harmonic transition-state theory on r2SCAN+rVV10//rev-vdW-DF2 gives the reaction Ir(EtCp)(chd)* → Ir(cyclo[CH2CHCHCHCHCH])(EtCp)* + H* on Ir(111) precovered with 5.6 CO per nm² (1.61 nm² cell, chd: 1,3-cyclohexadiene) (remark: the same calculation in rev-vdW-DF2 missed its lab check on clean surfaces' barriers; may be too fast, as any rise to the separated fragments isn't counted) a lg(k_fwd/s⁻¹) at 200 °C of 7.0, a lg(k_fwd/s⁻¹) at 300 °C of 8.0 and a lg(k_fwd/s⁻¹) at 400 °C of 8.7.
HISS gives the Y–H complex (Y(Zr)–H(i)) in ordered Hf0.5Zr0.5O2 [Pc] (total magnetic moment 1 μB for q = +1 and 0 μB for q = 0, metastable configuration at q = 0) (remark: the same atoms are lower as another defect; the carrier changes its orbital on the way; the host also self-traps holes; from an extrapolated curve; such barriers missed their lab check, and real ones can be far lower) a classical thermal barrier for hole capture from the 1D configuration-coordinate model, starting charge state 0 of 0.03 eV.
DFT-HSE06 gives Mn on Ga's site next to P on N's site in wurtzite GaN [P63mc] (charge +2, spin 1, about C3v symmetry, nucleus: Mn with 3 N at 1.80 Å and 1 P at 2.16 Å, part of the defect and with the most spin) (remark: transition-metal guests' couplings missed their lab check; the orbital term is left out, and may be large) a ⁵⁵Mn Fermi contact parameter of -52.3 MHz and a ⁵⁵Mn anisotropic hyperfine coupling b (A∥ = a + 2b) of 41.4 MHz.
transition-state theory on HSE06-D3(BJ)//r2SCAN+rVV10 with a CCSD(T) cluster correction predicts that the etch step (*Si)(*SiH)2Si(CH3) + HF(g) → (*Si)(*SiH)SiF(CH3) + *SiH2 (HF breaking the Si-Si chain bond) on H/Si(110) at a coverage of one H on every top-layer Si atom (1.25 nm² slab model) (remark: r2SCAN+rVV10 missed its lab check on barriers) has a log10 of the elementary-step rate per free surface site in s⁻¹ from the gas at p = 1 Torr and T = 25 °C of -34.6, a log10 of the elementary-step rate per free surface site in s⁻¹ from the gas at p = 1 Torr and T = 250 °C of -18.8, a log10 of the elementary-step rate per free surface site in s⁻¹ from the gas at p = 1 Torr and T = 600 °C of -10.2 and a log10(k/s⁻¹) for barrier crossing from the adsorbed state at 25 °C of -27.3.
RPBE-D3//r2SCAN+rVV10 gives MoF6 on hydroxylated monoclinic HfO2(001) with 7.6 bridging OH per nm² (coverage 0.95 per nm², reacted: split into MoOF5 (with O from the surface, on Hf) and F (on Hf), 1 Mo-F bond opened) (remark: not checked against measurements; other products may be lower) a reactive adsorption energy relative to the gas-phase molecule (negative = exothermic) of -2.54 eV.
ωB97X-D3(BJ) predicts that the gas-phase reactant complex of MoOCl3 + HN(CH3)2 -> MoO(N(CH3)2)Cl2 + HCl (protolysis) (doublet spin state) has a r(H–Cl) for the bond made in the reaction of 2.59 Å and a MBO of the H–Cl bond that forms in the reaction of 0.00.
HSE06 on r2SCAN geometries gives an O atom (bonded to 1 In and 2 Ga; 3.20 Å from the defect) at an O vacancy (charge +2; the missing O was bonded to 1 In and 2 Ga; nearest metals Ga at 2.1 Å, In at 2.3 Å, Ga at 2.4 Å, Ga at 3.0 Å and In at 3.5 Å) in amorphous indium-gallium oxide (1:1 In:Ga) (remark: such values missed their lab check; a learned potential made the glass) an electric quadrupole coupling constant C_Q of the O-17 nucleus of 5.27 MHz.
ωB97M-V/SMD//B3LYP-D4 predicts that transition state 3 along the aqueous-phase H2O2 oxidation pathway of the Ga-P bond in cluster Ga(OH)2(H2O)-PH2, representing GaP (4 further explicit waters, etchant at 1 mol/L, multistep oxidation; at this point: P-O forms, Ga-P breaks, O-O breaks and H transfer) (remark: probably too high, as this functional overestimates saddles with a long O-O bond) has a Ga(central)–P(leaving) Wiberg index of 0.21, an IAO charge on the central Ga atom of 1.28 e and a charge of the departing P atom in the intrinsic atomic orbital basis of 0.38 e.
DFT-r2SCAN predicts that Cu substituting for Al at the Σ5 (210)[001] symmetric tilt grain boundary in NiAl with the CsCl structure (substitutional at the most open Al site, one solute per 0.73 nm²) (remark: not checked against measurements) has a solute binding energy relative to a substitutional site in bulk NiAl, negative if bound of -0.05 eV.
rev-vdW-DF2 gives ZrSSe over ZrSe2 (Se, Zr and S planes from the bottom up) at the AbC AcB/AbC BaC midpoint stacking (stacking sequence read from the bottom up, capital letters denote anions, lattice-matched by strain) (remark: not checked against measurements; sensitive to the choice of valence shells) a total energy minus that of the AbC AcB-stacked structure of 14.74 meV per unit cell and a perpendicular distance between facing atomic planes of neighbouring layers of 3.154 Å.
PBEsol on r2SCAN geometries gives the recoil ejection of Cu from the surface of initially clean Cu(111) surface with Cl at a coverage of 9.1 × 10¹⁴ cm⁻² (0 K, 0.66 nm² cell, Cu kicked outward along the normal, 9 Cu-Cu and 3 Cu-Cl bonds to the surface, 1.60 Å below the topmost atom) (remark: the same calculation in r2SCAN missed its lab check on differences between elements' cohesive energies) an energy cost of removing a neutral copper atom with all atomic positions fixed of 4.86 eV.
DFT-r2SCAN predicts that an O atom (bonded to 3 Ga; 2.88 Å from the defect) at interstitial H (charge +1; as a hydroxyl; nearest metals Ga at 2.4 Å, Ga at 2.4 Å, Ga at 2.8 Å, Zn at 2.9 Å and Ga at 3.0 Å) in a-In–Ga–Zn–O with cation ratio In:Ga:Zn = 1:4:1 (remark: not checked against measurements; a learned potential made the glass; without the cell's charged background, about 0.2 eV higher per unit of positive charge; with the core hole its sign may differ) has an O 1s binding energy shift in the initial-state approximation, relative to the O mean in the pristine film of 0.79 eV and a ΔE_B(O 1s, initial state) with respect to the same site in the defect-free cell of 0.01 eV.
HSE06-D3(BJ)//r2SCAN+rVV10 with a ωB97M-V cluster correction predicts that the reaction AsCl3(g) → AsCl2* + Cl* (dissociative adsorption) at the two atoms of one dimer (bare Ge and bare Ge) on otherwise hydrogen-terminated Ge(001) 2x1 surface (lateral cell area of 2.56 nm²) (remark: not checked against measurements) has a binding energy before reaction (negative if bound) of -0.61 eV and an energy of reaction, from isolated reactants to product of -2.68 eV.
ωB97M-V//ωB97X-D3(BJ) predicts that the gas-phase abstraction reaction (EtCp)Rh(CO)2 + OH → Rh(cyclo[C(CH2CH2)CHCHCHCH])(CO)2 + H2O (remark: this method missed its lab check on transition metals' reaction enthalpies) has an enthalpy of reaction at 298 K of -66.5 kJ mol⁻¹, a molar Gibbs energy change on reaction at 100 °C and a pressure of 1 bar of -72.1 kJ mol⁻¹, a molar Gibbs energy change on reaction at 200 °C and a pressure of 1 bar of -74.0 kJ mol⁻¹, a molar Gibbs energy change on reaction at 300 °C and a pressure of 1 bar of -75.9 kJ mol⁻¹ and a molar Gibbs energy change on reaction at 400 °C and a pressure of 1 bar of -77.9 kJ mol⁻¹.
PBEsol on r2SCAN geometries gives Ni in an interstitial position in MoC [P-6m2] (remark: not checked against measurements) an E_sol(Ni) vs. bulk Ni of 4.95 eV.
DD-r2SCAN gives Al on Si's site next to a vacancy of N in beta-Si3N4 [P63/m] (on the N site with 3 Si neighbours at a mean 1.73 Å, net spin 0 μB at charge 0 and 1 μB at charge -1) a mass-weighted structural difference ΔQ = (Σ m_i ΔR_i²)^½ between charge states 0 and -1 of 2.61 amu^½ Å and a largest single-atom relaxation between charge states 0 and -1 of 0.34 Å.
r2SCAN molecular dynamics gives the recoil ejection of O from the surface of bare bixbyite Y2O3(111) (kick along the outward normal to the O atom, which has 3 O-Y bonds to the surface and is outermost, 1.94 nm² cell at 0 K, one trajectory after a recoil of 10.19 eV) a potential energy change ΔV at 55.73 fs along the trajectory of 8.49 eV and a potential energy change ΔV at 69.08 fs along the trajectory of 8.59 eV.
r2SCAN with HSE06 band edges predicts that a Se dopant on a N site in anosovite-type Ta3N5 (8f Wyckoff site, 3 Ta neighbours, mean distance 2.01 Å) (remark: an unsure finite-size correction; this method missed its lab check) has a (+3/+5) defect level above the top of the valence band of 0.60 eV and a (+3/+5) defect level below the bottom of the conduction band of 1.67 eV.
rev-vdW-DF2 gives the reaction SiH3Cl* → SiH2Cl* + H* on Si-terminated C54-TiSi2(111) precovered with 15.4 F per nm² (1.36 nm² cell) (remark: the layer has a lower arrangement that the search missed; the barrier may be too high, as the path starts above the reactants' lowest state; the surface itself rearranges; counts from the reactant's rearranged layer; the top may be too high, as its layer is in a higher form than the reactant's; may include a further rebuilding of the surface) a length of the breaking Si-H bond in the transition state of 1.87 Å, a magnitude of the TS imaginary frequency with the slab atoms held fixed of 268 1/cm, a net Bader charge of the adsorbate at the transition state of -0.21 e and a zero-point energy correction to the forward activation energy of -0.04 eV.
a collision-limit estimate on r2SCAN-D4//PBE0-D3(BJ) gives the gas-phase reaction W(CO)5(PF3) → W(CO)4(PF3) + CO (remark: not checked against measurements) a maximum possible log10 k∞ at 200 °C, k∞ in s⁻¹ of -4.2, a maximum possible log10 k∞ at 300 °C, k∞ in s⁻¹ of -0.2 and a maximum possible log10 k∞ at 400 °C, k∞ in s⁻¹ of 2.5.
r2SCAN+rVV10//rev-vdW-DF2 predicts that HCOOH* → HCO* + OH* over Ru(0001) precovered with 1,3-cyclohexadiene at 1.3 nm⁻² (1.59 nm² cell, chd: 1,3-cyclohexadiene) (remark: not checked against measurements; an adsorbed state may be short-lived; the search may have missed a lower arrangement of the layer) has a ΔE of reaction with adsorbates at infinite separation of -0.69 eV.
PBE0-D3(BJ)/SMD//B3LYP-D4 gives the cleavage of the Si–H bond in Si(SiH3)3-H (Si cluster model) by aqueous OH⁻ (no explicit water beyond the model, etchant concentration 1 mol·L⁻¹, associative mechanism) (remark: this method missed its lab check; with so few waters the barrier may be far off) a Gibbs energy of activation at 25 °C taken as the largest increase from the reactants or any preceding minimum of 45.0 kJ mol⁻¹ and a log10 of the Eyring rate constant per bond (s⁻¹) at 25 °C and 1 M etchant of 4.9.
HSE06 on r2SCAN+rVV10 geometries gives ZrO2 with the monoclinic P21/c structure and 6.25% cationic substitution by Sn (polar-phase (111) in-plane lattice, ε_∥ = 0%, this phase in its lowest-energy epitaxial orientation, single quasirandom Zr30Sn2O64 supercell) (remark: not checked against measurements; the monoclinic phase is strongly distorted) a ΔE vs. polar Pca21 film of 0.0 meV per formula unit.
DFT-PBEsol predicts that Sn6 cluster on defective freestanding 1L-MoS2, with 1 of every 16 top-face S atoms missing (putative global minimum, unreacted with the surface) (remark: the same calculation in r2SCAN+rVV10 missed its lab check; the program warned about an electronic state) has an E_bind per atom, free-atom reference (positive = stable) of 3.22 eV.